First-principles data

Within r2SCAN+rVV10, the hydroxylated (111) surface of bixbyite In2O3 with 3.4 bridging OH groups per nm², following adsorption of 1.1 HCl per nm² (1.78 nm² cell) (remark: a rebuilt layer, which a real surface needn't reach) is found to have a mean Bader charge per added hydrogen atom bonded to 1 O of 0.61 e and an average H–O bond length of added H bonded to 1 O of 0.986 Å.
SiMe3(OEt) adsorbed on Co(0001), with a full layer of H in fcc hollows (coverage 1.19 per nm², intact) was studied in rev-vdW-DF2 (remark: not checked against measurements), where its adsorption energy (negative if bound) equals -0.51 eV.
Within r2SCAN+rVV10, MoO2Cl2 adsorbed on a full inhibitor layer of benzotriazole (bound by benzotriazole + NH2* → C6H4N3* + NH3; 3.4 per nm²) on amorphous Si3N4 with 4.3×10¹⁴ cm⁻² NH2 and 4.3×10¹⁴ cm⁻² NH (1.16 nm² cell) (remark: one patch of a glass that a learned potential made; the slab has a lower form) is found to have a shortest oxygen–hydrogen distance, from the molecule to the surface of 2.02 Å, a shortest molybdenum–nitrogen distance, from the molecule to the surface of 2.32 Å, a Mo height of the precursor above the pristine layer's top heavy atom of -3.2 Å and a total Bader charge of the adsorbed molecule of -0.20 e.
Within RPBE, calcium-on-aluminum-site plus aluminum monovacancy pair in cubic Al2Ca [Fd-3m, No. 227] (remark: not checked against measurements) is found to have a binding energy Eb (positive = bound) for Al vacancy and Ca on Al's site of 0.27 eV.
The reaction [C2H3O2]* + MoF6 → F* + [C2H3O2]MoF5* at a full inhibitor layer of acetic acid (bound by AcOH → C2H3O2* + ½ H2; 5.6 per nm²), less one molecule per cell, on bare TiN(100) (1.78 nm² cell) was studied in r2SCAN+rVV10 (remark: not checked against measurements), where its energy of the transition state with respect to the separated reactants equals -1.86 eV and its transition-state energy relative to the adsorbed state equals 2.09 eV.
The reaction MoCl5 → MoCl4* + Cl* at a full inhibitor layer of acetylacetone (enol) (bound by Hacac → C5H7O2* + H*; 2.6 per nm²) on clean C54-TiSi2(001) surface (1.57 nm² cell) was studied in r2SCAN+rVV10 (remark: an unconfirmed saddle; the inhibitors move aside, over an unknown barrier; the slab has a lower form), where its Bader atomic charge of the Ti atom taking part in the reaction, at the transition state equals 1.42 e, its Bader atomic charge of the Si atom taking part in the reaction, at the transition state equals -0.06 e, its Bader atomic charge of the Mo atom taking part in the reaction, at the transition state equals 1.11 e and its Bader atomic charge of the Cl atom taking part in the reaction, at the transition state equals -0.63 e.
Within HSE06 ΔSCF on r2SCAN geometries, an In atom (neighbours O at 2.04, 2.12, 2.23 and 2.28 Å; H at 1.86 Å; nearest metal Zn at 3.09 Å; 1.86 Å from the defect) at an O vacancy holding two H (charge 0; as two H on metals; the missing O was bonded to 3 In and 1 Zn; nearest metals In at 1.9 Å, In at 2.5 Å, In at 2.5 Å, Zn at 2.6 Å and In at 3.6 Å) in amorphous multicomponent oxide with In, Ga and Zn cations in a mole ratio of 5:1:3 (remark: not checked against measurements; a learned potential made the glass) is found to have an In 3d binding energy relative to the average for indium in the defect-free film of 0.32 eV.
The adsorbed product of the step O-H* + O-HfCl3* → (O)2HfCl2* + HCl (earlier: HfCl4 binds at O-H and loses Cl as HCl) on α-cristobalite SiO2(101) with 4.9 single silanols per nm² (coverage 0.61 per nm²) was studied in r2SCAN on r2SCAN+rVV10 geometries (remark: the product may have lower forms), where its E_vac(with adsorbate) − E_vac(without adsorbate) equals 0.12 eV.